Crystal  System  Method  Shortest nonbonded distance from adsorbate C to surface Cl [Å]
hexafluorobutadiene adsorbed on Ge(100)-(2×1), with one Cl on each dimer atom  adsorbed as the whole molecule, 0.78 per square nanometre  r2SCAN+rVV10  3.27